compound; symmetry; theory; result
B1 C1 Na1; P6_3/mmc, hexagonal; Boltzmann equation in r2SCAN; "share of the lattice thermal conductivity that is tunnelling between modes at 300 K by the Boltzmann equation in r2SCAN 0.00 %; ratio of the best direction's lattice thermal conductivity to the worst's at 300 K by the Boltzmann equation in r2SCAN 4.32; lattice thermal conductivity in its worst direction at 300 K by the Boltzmann equation in r2SCAN 26.53 W/(m K); mean width of the phonons, as a share of their frequency, in r2SCAN at 300 K 0.6 %; mean lattice thermal conductivity in r2SCAN at 300 K 85.23 W/(m K)"
KMg2FeAlSi3O12; P1; Boltzmann equation in r2SCAN; "share of the lattice thermal conductivity that is tunnelling between modes at 300 K by the Boltzmann equation in r2SCAN 9.87 %; mean width of the phonons, as a share of their frequency, at 300 K by the Boltzmann equation in r2SCAN 1.73 %"
Hg1 K2 Se4 Sn1; I-42m, tetragonal; Boltzmann equation in r2SCAN+rVV10; "share of the lattice thermal conductivity that is tunnelling between modes at 300 K by the Boltzmann equation in r2SCAN 13.98 %; ratio of the best direction's lattice thermal conductivity to the worst's at 300 K by the Boltzmann equation in r2SCAN 2.24; lattice thermal conductivity in its worst direction at 300 K by the Boltzmann equation in r2SCAN 0.57 W/(m K); mean width of the phonons, as a share of their frequency, at 300 K by the Boltzmann equation in r2SCAN 5.36 %; mean lattice thermal conductivity at 300 K by the Boltzmann equation in r2SCAN 0.81 W/(m K)"
Al1 Ga2 N3; Imm2, orthorhombic; Boltzmann equation in r2SCAN; "share of the lattice thermal conductivity that is tunnelling between modes at 300 K by the Boltzmann equation in r2SCAN 0.07 %; ratio of the best direction's lattice thermal conductivity to the worst's at 300 K by the Boltzmann equation in r2SCAN 1.31; lattice thermal conductivity in its worst direction at 300 K by the Boltzmann equation in r2SCAN 114.22 W/(m K); mean width of the phonons, as a share of their frequency, at 300 K by the Boltzmann equation in r2SCAN 0.33 %; mean lattice thermal conductivity at 300 K by the Boltzmann equation in r2SCAN 126.99 W/(m K); mean lattice thermal conductivity in r2SCAN at 300 K in grains of 20 nm 13.55 W/(m K)"
Cd4 Ge1 S6; Cc, monoclinic; Boltzmann equation in r2SCAN; "share of the lattice thermal conductivity that is tunnelling between modes at 300 K by the Boltzmann equation in r2SCAN 11.17 %; ratio of the best direction's lattice thermal conductivity to the worst's at 300 K by the Boltzmann equation in r2SCAN 1.34; lattice thermal conductivity in its worst direction at 300 K by the Boltzmann equation in r2SCAN 1.05 W/(m K); mean width of the phonons, as a share of their frequency, at 300 K by the Boltzmann equation in r2SCAN 2.54 %; mean lattice thermal conductivity at 300 K by the Boltzmann equation in r2SCAN 1.25 W/(m K)"
Al1 Cu1 Hg2 Te4; Pmn2_1, orthorhombic; Boltzmann equation in r2SCAN+rVV10; "share of the lattice thermal conductivity that is tunnelling between modes at 300 K by the Boltzmann equation in r2SCAN 8.23 %; ratio of the best direction's lattice thermal conductivity to the worst's at 300 K by the Boltzmann equation in r2SCAN 1.68; lattice thermal conductivity in its worst direction at 300 K by the Boltzmann equation in r2SCAN 0.79 W/(m K); mean width of the phonons, as a share of their frequency, at 300 K by the Boltzmann equation in r2SCAN 4.25 %; mean lattice thermal conductivity at 300 K by the Boltzmann equation in r2SCAN 1.03 W/(m K); mean lattice thermal conductivity in r2SCAN with dispersion forces at 300 K in grains of 50 nm 0.600 W/(m K)"
CuAuTeSe3; P21/m; Boltzmann equation in r2SCAN; "share of the lattice thermal conductivity that is tunnelling between modes at 300 K by the Boltzmann equation in r2SCAN 3.00 %; mean width of the phonons, as a share of their frequency, at 300 K by the Boltzmann equation in r2SCAN 2.13 %"
Hf1 N2 Zn1; P3m1, trigonal; Boltzmann equation in r2SCAN; "share of the lattice thermal conductivity that is tunnelling between modes at 300 K by the Boltzmann equation in r2SCAN 2.48 %; ratio of the best direction's lattice thermal conductivity to the worst's at 300 K by the Boltzmann equation in r2SCAN 1.35; lattice thermal conductivity in its worst direction at 300 K by the Boltzmann equation in r2SCAN 6.99 W/(m K); mean width of the phonons, as a share of their frequency, at 300 K by the Boltzmann equation in r2SCAN 3.32 %; mean lattice thermal conductivity in r2SCAN at 300 K 8.64 W/(m K)"
Cs1 O6 Sb1 Te1; Imma, orthorhombic; Boltzmann equation in r2SCAN; "share of the lattice thermal conductivity that is tunnelling between modes at 300 K by the Boltzmann equation in r2SCAN 5.69 %; ratio of the best direction's lattice thermal conductivity to the worst's at 300 K by the Boltzmann equation in r2SCAN 1.18; lattice thermal conductivity in its worst direction at 300 K by the Boltzmann equation in r2SCAN 5.58 W/(m K); mean width of the phonons, as a share of their frequency, at 300 K by the Boltzmann equation in r2SCAN 1.39 %; mean lattice thermal conductivity in r2SCAN at 300 K 6.01 W/(m K)"
CaTeO4; Pbcn; Boltzmann equation in r2SCAN; "share of the lattice thermal conductivity that is tunnelling between modes at 300 K by the Boltzmann equation in r2SCAN 5.23 %; ratio of the best direction's lattice thermal conductivity to the worst's at 300 K by the Boltzmann equation in r2SCAN 1.82; lattice thermal conductivity in its worst direction at 300 K by the Boltzmann equation in r2SCAN 4.24 W/(m K); mean width of the phonons, as a share of their frequency, at 300 K by the Boltzmann equation in r2SCAN 1.53 %; mean lattice thermal conductivity in r2SCAN at 300 K 5.65 W/(m K)"
Te4 Tl1 Y1; P4/nbm, tetragonal; Boltzmann equation in r2SCAN; "share of the lattice thermal conductivity that is tunnelling between modes at 300 K by the Boltzmann equation in r2SCAN 14.51 %; ratio of the best direction's lattice thermal conductivity to the worst's at 300 K by the Boltzmann equation in r2SCAN 3.10; lattice thermal conductivity in its worst direction at 300 K by the Boltzmann equation in r2SCAN 0.25 W/(m K); mean width of the phonons, as a share of their frequency, at 300 K by the Boltzmann equation in r2SCAN 4.17 %; mean lattice thermal conductivity in r2SCAN at 300 K 0.60 W/(m K)"
Cu1 Ge1 La3 Se7; P6_3, hexagonal; Boltzmann equation in r2SCAN+rVV10; "share of the lattice thermal conductivity that is tunnelling between modes at 300 K by the Boltzmann equation in r2SCAN 9.58 %; ratio of the best direction's lattice thermal conductivity to the worst's at 300 K by the Boltzmann equation in r2SCAN 1.28; lattice thermal conductivity in its worst direction at 300 K by the Boltzmann equation in r2SCAN 1.59 W/(m K); mean width of the phonons, as a share of their frequency, at 300 K by the Boltzmann equation in r2SCAN 1.92 %; mean lattice thermal conductivity at 300 K by the Boltzmann equation in r2SCAN 1.73 W/(m K)"
Cu2 S1 Si1 Te3 Zn1; Cm, monoclinic; Boltzmann equation in r2SCAN; "share of the lattice thermal conductivity that is tunnelling between modes at 300 K by the Boltzmann equation in r2SCAN 1.16 %; ratio of the best direction's lattice thermal conductivity to the worst's at 300 K by the Boltzmann equation in r2SCAN 1.15; lattice thermal conductivity in its worst direction at 300 K by the Boltzmann equation in r2SCAN 5.59 W/(m K); mean width of the phonons, as a share of their frequency, at 300 K by the Boltzmann equation in r2SCAN 1.71 %; mean lattice thermal conductivity at 300 K by the Boltzmann equation in r2SCAN 6.03 W/(m K)"
As4 Be1 Ge2 Mg1; I-4, tetragonal; Boltzmann equation in r2SCAN; "share of the lattice thermal conductivity that is tunnelling between modes at 300 K by the Boltzmann equation in r2SCAN 0.24 %; ratio of the best direction's lattice thermal conductivity to the worst's at 300 K by the Boltzmann equation in r2SCAN 1.05; lattice thermal conductivity in its worst direction at 300 K by the Boltzmann equation in r2SCAN 21.66 W/(m K); mean width of the phonons, as a share of their frequency, at 300 K by the Boltzmann equation in r2SCAN 0.61 %; mean lattice thermal conductivity at 300 K by the Boltzmann equation in r2SCAN 22.44 W/(m K)"
Cu1 K2 Nb1 Se4; Fddd, orthorhombic; Boltzmann equation in r2SCAN; "share of the lattice thermal conductivity that is tunnelling between modes at 300 K by the Boltzmann equation in r2SCAN 25.70 %; ratio of the best direction's lattice thermal conductivity to the worst's at 300 K by the Boltzmann equation in r2SCAN 3.31; lattice thermal conductivity in its worst direction at 300 K by the Boltzmann equation in r2SCAN 0.26 W/(m K); mean width of the phonons, as a share of their frequency, at 300 K by the Boltzmann equation in r2SCAN 7.60 %; mean lattice thermal conductivity in r2SCAN at 300 K 0.487 W/(m K)"
Ge1 Li2 O4 Zn1; Pc, monoclinic; Boltzmann equation in r2SCAN; "share of the lattice thermal conductivity that is tunnelling between modes at 300 K by the Boltzmann equation in r2SCAN 1.68 %; ratio of the best direction's lattice thermal conductivity to the worst's at 300 K by the Boltzmann equation in r2SCAN 1.23; lattice thermal conductivity in its worst direction at 300 K by the Boltzmann equation in r2SCAN 12.38 W/(m K); mean width of the phonons, as a share of their frequency, in r2SCAN at 300 K 1.1 %; mean lattice thermal conductivity in r2SCAN at 300 K 13.56 W/(m K)"
Bi3 Cd2 P1 Sn2; C2, monoclinic; Boltzmann equation in r2SCAN+rVV10; "share of the lattice thermal conductivity that is tunnelling between modes at 300 K by the Boltzmann equation in r2SCAN 6.58 %; mean width of the phonons, as a share of their frequency, in r2SCAN with dispersion forces at 300 K 3.2 %"
In2 O4 Sr1; Fd-3m, cubic; Boltzmann equation in r2SCAN; "share of the lattice thermal conductivity that is tunnelling between modes at 300 K by the Boltzmann equation in r2SCAN 6.50 %; ratio of the best direction's lattice thermal conductivity to the worst's at 300 K by the Boltzmann equation in r2SCAN 1.00; lattice thermal conductivity in its worst direction at 300 K by the Boltzmann equation in r2SCAN 9.71 W/(m K); mean width of the phonons, as a share of their frequency, in r2SCAN at 300 K 2.1 %; mean lattice thermal conductivity in r2SCAN at 300 K 9.71 W/(m K)"
Al2 F9 In1; P321, trigonal; Boltzmann equation in r2SCAN; "share of the lattice thermal conductivity that is tunnelling between modes at 300 K by the Boltzmann equation in r2SCAN 12.26 %; ratio of the best direction's lattice thermal conductivity to the worst's at 300 K by the Boltzmann equation in r2SCAN 1.60; lattice thermal conductivity in its worst direction at 300 K by the Boltzmann equation in r2SCAN 3.24 W/(m K); mean width of the phonons, as a share of their frequency, at 300 K by the Boltzmann equation in r2SCAN 2.53 %; mean lattice thermal conductivity at 300 K by the Boltzmann equation in r2SCAN 3.90 W/(m K); mean lattice thermal conductivity in r2SCAN at 300 K in grains of 20 nm 2.32 W/(m K)"
pyrite-type MgSe2; Pa-3; Boltzmann equation in r2SCAN+rVV10; "share of the lattice thermal conductivity that is tunnelling between modes at 300 K by the Boltzmann equation in r2SCAN 2.00 %; ratio of the best direction's lattice thermal conductivity to the worst's at 300 K by the Boltzmann equation in r2SCAN 1.00; lattice thermal conductivity in its worst direction at 300 K by the Boltzmann equation in r2SCAN 7.39 W/(m K); mean width of the phonons, as a share of their frequency, at 300 K by the Boltzmann equation in r2SCAN 1.10 %; mean lattice thermal conductivity in r2SCAN with dispersion forces at 300 K 7.4 W/(m K)"
BaCaMgP2; Cmc21; Boltzmann equation in r2SCAN+rVV10; "share of the lattice thermal conductivity that is tunnelling between modes at 300 K by the Boltzmann equation in r2SCAN 5.23 %; ratio of the best direction's lattice thermal conductivity to the worst's at 300 K by the Boltzmann equation in r2SCAN 1.84; lattice thermal conductivity in its worst direction at 300 K by the Boltzmann equation in r2SCAN 1.84 W/(m K); mean width of the phonons, as a share of their frequency, at 300 K by the Boltzmann equation in r2SCAN 1.64 %; mean lattice thermal conductivity in r2SCAN with dispersion forces at 300 K 2.64 W/(m K)"
HfGeO4; I41/a; Boltzmann equation in r2SCAN; "share of the lattice thermal conductivity that is tunnelling between modes at 300 K by the Boltzmann equation in r2SCAN 2.99 %; ratio of the best direction's lattice thermal conductivity to the worst's at 300 K by the Boltzmann equation in r2SCAN 1.42; lattice thermal conductivity in its worst direction at 300 K by the Boltzmann equation in r2SCAN 9.72 W/(m K); mean width of the phonons, as a share of their frequency, at 300 K by the Boltzmann equation in r2SCAN 1.08 %; mean lattice thermal conductivity in r2SCAN at 300 K 12.46 W/(m K)"
Te4 Zr1; P4/mcc, tetragonal; Boltzmann equation in r2SCAN; "share of the lattice thermal conductivity that is tunnelling between modes at 300 K by the Boltzmann equation in r2SCAN 2.01 %; mean width of the phonons, as a share of their frequency, at 300 K by the Boltzmann equation in r2SCAN 1.42 %"
Na2ZrS3; C2/m; Boltzmann equation in r2SCAN; "share of the lattice thermal conductivity that is tunnelling between modes at 300 K by the Boltzmann equation in r2SCAN 14.00 %; ratio of the best direction's lattice thermal conductivity to the worst's at 300 K by the Boltzmann equation in r2SCAN 1.66; lattice thermal conductivity in its worst direction at 300 K by the Boltzmann equation in r2SCAN 1.61 W/(m K); mean width of the phonons, as a share of their frequency, at 300 K by the Boltzmann equation in r2SCAN 3.30 %; mean lattice thermal conductivity in r2SCAN at 300 K 2.2 W/(m K)"